First-principles data

r2SCAN meta-GGA gives a neutral interstitial helium atom in Ti6NbBi (Amm2) (32-atom cell, from the pure elements) an E_form of 2.39 eV.
PET-MAD-S 1.6 (machine-learned potential) gives a neutral interstitial hydrogen atom in TaPt2 (Immm) (27-atom cell, Ta-rich) an E_form of 0.59 eV.
optB86b-vdW predicts that a neutral gallium-site vacancy (site 5 of 5) in InGa5As3Sb3 (Pmm2) (24-atom cell, from the pure elements) (remark: doubtful: it includes the strain energy of another functional's geometry) has an E_form of 2.72 eV.
TPSS predicts that a neutral Pt vacancy (next to 6 Se) in Sn2Pt2SSe7 (P1) (36-atom cell, from the pure elements) (remark: doubtful: it includes the strain energy of another functional's geometry) has an E_form of 2.69 eV.